DFT results

PBEsol run on ordered In0.4Ga0.2Al0.4N (R3m, No. 160) finished: conduction-band effective mass = 0.13 m_e